Simulation summary

formula	space group	case	theory	energy of formation [eV per atom]
CsPbIBr2	Pmn21	-	DFT-r2SCAN	-1.52
SnSc6GeN	F-43m	-	DFT-r2SCAN	-0.89
Zn2SeTe	I-42m	-	PET-OMAD-S (machine-learned potential)	-0.52
In4ZnBa	Cmcm	-	DFT-PBEsol	-0.29
HgBi2	P-3m1	-	PET-MAD-S 1.6 (machine-learned potential)	0.03
Ba12Al2Zn	I4/m	-	DFT-r2SCAN	-0.08
BiTi	P4/nmm	free-standing 2D crystal, 1L	rev-vdW-DF2	-0.11
Y3GaCu4O8	C2/m	-	DFT-PBEsol	-2.10